## Mo3Ir in Pm-3n, Bi substituting for Mo, 1 in 24
r2SCAN results
unit-cell parameter a: 4.995 Å
average nearest-neighbor distance at the 14-coordinate dopant site: 2.953 Å
change in average atomic volume: 1.684 %